At the DFT-r2SCAN level, a Ga atom (bonded to 4 O at 1.80 to 1.89 Å) in amorphous gallium zinc oxide with an atomic Ga:Zn ratio of 5:1 (non-defective cell, melt-quench realization 3) (remark: such values missed their lab check; a learned potential made the glass) shows a NQCC C_Q for Ga-71 of -11.0 MHz and an EFG asymmetry parameter η of 0.21.
At the HSE06 on r2SCAN geometries level, a Ga atom (bonded to 5 O at 1.89 to 1.98 Å) in amorphous gallium zinc oxide with an atomic Ga:Zn ratio of 2:1 (non-defective cell, melt-quench realization 3) (remark: such values missed their lab check; a learned potential made the glass; the sign means little, as η is near 1) shows a NQCC C_Q for Ga-71 of -7.4 MHz.
At the DFT-r2SCAN level, a Ga atom (bonded to 4 O; 3.62 Å from the defect) at interstitial H (charge +1; as a hydroxyl; nearest metals Ga at 2.4 Å, Ga at 2.5 Å, In at 3.0 Å, Ga at 3.2 Å and Ga at 3.3 Å) in amorphous indium gallium oxide with an atomic In:Ga ratio of 1:2 (remark: such values missed their lab check; a learned potential made the glass; includes a lasting rearrangement of the glass) shows a NQCC C_Q for Ga-71 of 16.0 MHz and an EFG asymmetry parameter η of 0.66.